First-principles data

amorphous In-Ga-Zn-O (In:Ga:Zn = 2:1:2), O atom (bonded to 2 In and 1 Zn; 3.37 Å from the defect) at interstitial H (charge -1; as a hydroxyl; nearest metals Zn at 2.3 Å, In at 2.5 Å, Zn at 2.5 Å, In at 2.6 Å and Ga at 2.7 Å) by LAK on r2SCAN geometries (remark: such values missed their lab check; a learned potential made the glass; it may ionize in a larger cell; metals trap two of the electrons, and in HSE06 such forms are almost never as stable as charge +1; includes a lasting rearrangement of the glass) => quadrupole coupling C_Q of ¹⁷O -1.90 MHz